First-principles data

DFT-r2SCAN predicts that Sr2MgSb2 (strontium magnesium antimonide) (#36) ([001] axis strained uniaxially by -2.4%) has a volume of 34 Å³ per atom.

r2SCAN+rVV10 gives YNiHgGe2 (yttrium nickel mercury germanide) (#119) a DOS within ~0.2 eV of E_F of 0.240 states/eV per atom.

DFT-r2SCAN gives MgZn3S4 (magnesium zinc sulfide) (#156) a softest optical mode frequency at q = 0 (negative if unstable) of 53.65 1/cm, a lattice thermal conductivity at room temperature, averaged over x, y and z of 18.22 W/(m·K), a κ_L perpendicular to c at room temperature of 20.31 W/(m·K), a κ_ph ∥ c at room temperature of 14.05 W/(m·K) and a κ_l,avg (300 K, no isotope scattering) of 19.04 W/(m·K).

PET-MAD-S 1.6 (machine-learned potential) predicts that HfTiSi4C6 (#8) (remark: without LO-TO splitting) has a highest phonon wavenumber at q = 0 (without LO–TO splitting) of 823 1/cm.